Computed values

Formula & Case & Theory & Hf–OH2 bond length [Å] \\
\hline
[Hf(C₂H₄NO₂)₂(OH)₂(H₂O)] in aqueous solution & pentagonal bipyramidal, singlet, ligand bound by 2 amine N and 2 carboxyl O; ligand, in any protonation state: glycinate & B3LYP-D4/C-PCM with no outer waters & 2.319 \\